AlInSc₂N₄ (R3m, no. 160) | DFT (PBEsol) | C13: 99.19 GPa | C33: 438.9 GPa | C44: 121.0 GPa | ν_H: 0.238 | polycrystalline longitudinal sound velocity: 8.426 km s⁻¹ | transverse wave speed c_T in a polycrystalline solid: 4.942 km s⁻¹
Mn₃BeTe₄ (P3m1, no. 156) | DFT (PBEsol) (remark: not the ground state) | C13: 32.59 GPa | C33: 86.48 GPa | C44: 10.08 GPa | largest single-site spin moment (m_max): 4.345 μ_B | ν_H: 0.353 | polycrystalline longitudinal sound velocity: 3.313 km s⁻¹
InCdTlCl₆ (P312, no. 149) | DFT (PBEsol) | C13: 14.46 GPa | C33: 17.80 GPa | C44: 8.13 GPa | ν_H: 0.339 | polycrystalline longitudinal sound velocity: 2.694 km s⁻¹ | transverse wave speed c_T in a polycrystalline solid: 1.328 km s⁻¹
Zn₈SeTe₇ (P-42m, no. 111) | DFT (PBEsol) | C13: 41.27 GPa | C33: 72.83 GPa | C44: 32.95 GPa | ν_H: 0.295 | polycrystalline longitudinal sound velocity: 3.850 km s⁻¹ | transverse wave speed c_T in a polycrystalline solid: 2.075 km s⁻¹